Formula	Space group	System	Theory	Remark	Orientationally averaged electronic relative permittivity εr,∞	Isotropically averaged refractive index n(λ → ∞)
In2TlK3I6	Cm	-	GGA-PBEsol	-	4.341	2.083
MgCd2Zn3Se6	P3m1	on the lattice of MgCd2Zn3S6	GGA-PBEsol	doubtful	6.973	2.641